Simulation summary

At the PET-OMat-S (machine-learned potential) level, Al1 In3 Sc1 Te6 Y1 [C2] (C2 ordering, 47% unlike pairs) shows an energy relative to the C2 order with 40% unlike pairs of 19.21 meV/atom.